First-principles data

We ran DFT (r2SCAN) on La4Ni3O10 (La4310) [Cmce, no. 64] (remark: the magnetic order is undecided) and found that its net magnetization is 0.24 μB/atom.

We ran DFT (r2SCAN) on Zr4Al3(21-30) surface [P6/mmm, no. 191] and found that its surface energy is 2.03 J/m2.

When Ag2BeSiS4(0 1 0) surface [Pc, no. 7] is calculated with DFT (r2SCAN) (remark: on (010), C next to Be, H to S), the Ea(CH4(g) dissociative adsorption, r2SCAN) is 1.768 eV, the r2SCAN activation energy for dissociation of adsorbed CH4 is 1.87 eV, the ETS(CH4 dissociation, r²SCAN) is 1.77 eV and the EFS(CH4 dissociation, adjacent fragments, r²SCAN) is 1.30 eV.

When ScVO3 [Ibca, no. 73] is calculated with DFT (r2SCAN), the calculated band gap is 0.44 eV.

We ran r2SCAN, against HSE06's band edges on the point defect Ag_i in ZnAl2GeN4 [I-42m, no. 121] and found that its ionisation energy of the defect's deepest level with respect to the closer band edge is 0.78 eV.

When BaErCuS3 [Cmcm] is calculated with hybrid DFT (HSE06) (remark: 4f levels left out), the calculated minimum vertical gap between the valence and conduction bands is 2.32 eV.

We ran DFT (r2SCAN) on Dy2Rh2In [Immm] and found that its volumetric mass density is 10.21 g/cm3, its formation energy with respect to competing phases is 20 meV atom⁻¹ and its density of states at the Fermi level is 0.55 per eV per atom.

When Zr2WO6(0 0 1) surface [C2/m, no. 12] is calculated with r2SCAN+U+rVV10, the surface energy is 1.23 J/m2.